{"formula": "RhCaSr3O6", "sg": "R-3c", "xc": "HSE", "calculated direct band gap [eV]": 1.51}
{"formula": "Ga3Fe3Mn2", "sg": "C2/m", "xc": "r²SCAN", "magnetization M [μB/atom]": 0.33}
{"formula": "CuCd2GaSe4", "sg": "I-42m", "xc": "r²SCAN", "V/N [A^3/atom]": 25.2}
{"formula": "CaSbO2I", "sg": "P21/m", "xc": "r²SCANh", "heat of formation [eV atom⁻¹]": -2.01}
{"formula": "Mg2Ca2As2O", "sg": "I4/mmm", "xc": "diffusion Monte Carlo on cohesion (with LDA's fixed nodes)", "cohesive energy E_coh from diffusion quantum Monte Carlo [eV atom⁻¹]": 3.87}
{"formula": "Mn3NdSr2O9", "sg": "C2/c", "xc": "r²SCAN", "remark": "4f moments left out", "maximum local moment m_max [μ_B]": 2.82, "magnetization [T]": 0.00, "abs((N_↑ − N_↓)/(N_↑ + N_↓)) at E_F [%]": 0.00, "magnetic energy difference ΔE = E_other − E_FM (lowest-energy other order) [meV per magnetic atom]": -4}
{"formula": "Ti8O13", "sg": "R-3", "xc": "G0W0 from HSE06", "smallest direct QP gap between same-spin bands from one-shot GW on HSE06 [eV]": 2.02, "energy separation between spin-up and spin-down conduction band minima from one-shot GW on HSE06 [eV]": 0.00, "G₀W₀(HSE06) fundamental gap [eV]": 2.02, "VBM exchange splitting ΔE_ex (G₀W₀/HSE06) [eV]": 0.00}
{"formula": "Zr2Ba3O7", "sg": "I4/mmm", "xc": "r²SCAN", "calculated E_gap [eV]": 3.72}